GeSi5 (space group Amm2, no. 38), substitutional carbon on the germanium site, site fraction 1/12
functional: PBEsol
substitution energy E_sub: 1.4 eV

ZrTi5C6 (space group C2/m, no. 12), substitutional nitrogen on the carbon site (site 1 of 2), site fraction 1/18
functional: HSE06
substitution energy E_sub: -2.1 eV

Hf2ZrIrN (space group Cmcm, no. 63), substitutional lead on the iridium site, site fraction 1/6
functional: PBEsol
substitution energy E_sub: 2.3 eV

Ti3Mn8Ga (space group P3m1, no. 156), substitutional hafnium on the titanium site (next to 12 Mn and 4 Ti), site fraction 1/9
functional: HSE06
remark: doubtful: the cells may differ in a second way, such as a distortion that only some of them made, so their differences needn't come from the stated change
substitution energy E_sub: -0.2 eV

MgCo (space group Fd-3m, no. 227), substitutional manganese on the cobalt site (site 1 of 2), site fraction 1/12
functional: HSE06
remark: doubtful: the cell isn't fully relaxed
substitution energy E_sub: -0.1 eV

SnSi3C2Ge2 (space group P3m1, no. 156), substitutional indium on the silicon site (next to 3 C and 1 Ge), site fraction 1/12
functional: PBEsol
substitution energy E_sub: -0.8 eV

Mg3RhPd2Ga3 (space group P-62m, no. 189), substitutional lithium on the magnesium site, site fraction 1/9
functional: PET-MAD-S 1.6 (machine-learned potential)
substitution energy E_sub: 0.1 eV

LaCu4P3 (space group P4/mmm, no. 123), substitutional oxygen on the phosphorus site (4-fold site), site fraction 1/12
functional: r2SCAN+D4
substitution energy E_sub: -0.6 eV

In7PAsSb5 (space group P1, no. 1), substitutional selenium on the antimony site (site 4 of 5), site fraction 1/10
functional: HSE06
remark: doubtful: it includes the strain energy of another functional's geometry
substitution energy E_sub: -0.1 eV

YGaAl2N4 (space group Pm, no. 6), substitutional germanium on the gallium site, site fraction 1/4
functional: r2SCAN+rVV10
substitution energy E_sub: 2.2 eV

Ge6Si5C (space group Pm), As substituting for Si (site 2 of 5), 1 in 10
functional: r2SCAN
substitution energy E_sub: 0.3 eV

kesterite Cu2ZnSnSe4 (space group I-4), Lu substituting for Sn, 1 in 4
functional: PET-OMAD-S (machine-learned potential)
substitution energy E_sub: -2.0 eV

LaRh2GaGe (space group I4mm), Si substituting for Ga, 1 in 5
functional: PET-OMat-S (machine-learned potential)
substitution energy E_sub: -0.6 eV

TiPdPb (space group F-43m), Sb substituting for Pb, 1 in 8
functional: OFR2
remark: doubtful: it includes the strain energy of another functional's geometry
substitution energy E_sub: -0.6 eV

B20 RuGe, substitutional manganese on the ruthenium site, site fraction 1/16
functional: LDA
remark: doubtful: it includes the strain energy of another functional's geometry
substitution energy E_sub: 0.8 eV

ZrTi6Sb6 (space group P6/mmm, no. 191), substitutional magnesium on the titanium site, site fraction 1/12
functional: r2SCAN+SOC
remark: doubtful: it includes the strain energy of another functional's geometry
substitution energy E_sub: 1.3 eV

Au4Cu4Ge (space group I4/mmm, no. 139), substitutional indium on the gold site, site fraction 1/12
functional: r2SCAN+rVV10+SOC
remark: doubtful: it includes the strain energy of another functional's geometry
substitution energy E_sub: 0.0 eV

V2P (space group Pnma, no. 62), substitutional molybdenum on the vanadium site (13-fold site), site fraction 1/16
functional: r2SCAN
substitution energy E_sub: 0.7 eV

Zr2Si (space group I4/mcm, no. 140), substitutional barium on the zirconium site, site fraction 1/16
functional: r2SCAN
substitution energy E_sub: 4.2 eV

KAuBr6 (space group P-1, no. 2), substitutional strontium on the potassium site, site fraction 1/4
functional: PBEsol
substitution energy E_sub: -1.9 eV

Cs2Li4AsSb (space group Pmm2, no. 25), substitutional lead on the lithium site (next to 1 As, 3 Li and 2 Sb), site fraction 1/16
functional: r2SCAN
remark: doubtful
substitution energy E_sub: 1.6 eV

rock-salt SrO (space group Fm-3m), Lu substituting for Sr, 1 in 16
functional: WC
remark: doubtful: it includes the strain energy of another functional's geometry
substitution energy E_sub: 0.2 eV

MnRh2In (space group Fm-3m, no. 225), substitutional lead on the indium site, site fraction 1/8
functional: HSE06
remark: not the ground state
substitution energy E_sub: 0.4 eV

Pd4Ni2Ge2Si (space group Amm2, no. 38), substitutional gold on the palladium site (site 1 of 3), site fraction 1/16
functional: HSE06
substitution energy E_sub: 1.2 eV